Simulation summary

According to PBEsol+SOC, Ru2PtCoAl4 [P4/mmm] has a D(E) averaged from about 0.4 eV below to about 0.4 eV above EF of 0.458 states/eV per atom.
According to r2SCAN, an Ag8P(100) slab [I4/mmm] (8.6-Å-thick slab) has a surface energy σ of 0.91 J/m^2.
According to PBEsol, a neutral missing C atom (site 1 of 2) in Ge6C [R3m] (42-atom supercell, C-rich conditions) has an E_form of -2.29 eV.
According to HSE06, a neutral Rh-on-Ir antisite (site 2 of 3) in Ir5RhAl6 [Cmmm] (36-atom cell) has a D(E) averaged from about 0.4 eV below to about 0.4 eV above EF of 0.190 states/eV per atom.
According to r2SCAN, CoPd2Ni [R3m] has a D(E) averaged from about 0.4 eV below to about 0.4 eV above EF of 1.038 states/eV per atom, a near-EF spin polarization of -63.66 % and a largest local magnetic moment (spin contribution) of 2.071 μB.
At the r2SCAN+D3(BJ) level, a neutral Mo vacancy (site 4 of 4) in Mo4S7Te [Cm] (24-atom cell) shows an average outward movement of the atoms coordinating the defect site of -0.025 Å and a max. displacement of host atoms of 0.440 Å.
At the MACE-MPA-0 (machine-learned potential) level, Au replacing Mg in Mg2Ag5Cu [Pbam] (1/8 substitution) shows a substitution energy E_sub of 0.41 eV.
At the PBEsol level, Sn replacing Ge (4-fold site) in La2Rh4ZnGe3 [C222] (1/9 substitution) shows a D(E) averaged from about 0.4 eV below to about 0.4 eV above EF of 0.604 states/eV per atom.
According to LDA, Pd5Al2 [P-1] has a D(E) averaged from about 0.4 eV below to about 0.4 eV above EF of 0.403 states/eV per atom.
According to r2SCAN+rVV10, TaV2Mn3 [P4/mmm] (remark: doubtful: it includes the strain energy of another functional's geometry) has a formation enthalpy of -0.15 eV per atom.
At the r2SCAN level, Fe3Ni4Al [C2/m] shows a lattice constant a of 5.139 Å, a unit-cell edge length b of 5.141 Å and a cell parameter along the c axis of 7.361 Å.
At the PBEsol level, YPdSn [P-62m] shows a D(E) averaged from about 0.4 eV below to about 0.4 eV above EF of 0.389 states/eV per atom, a modulus of rigidity (Hill average) of 46.08 GPa, a modulus of elasticity (Hill average) of 120.8 GPa, a c11 of 170.2 GPa, a c12 of 62.93 GPa and a c13 of 91.32 GPa.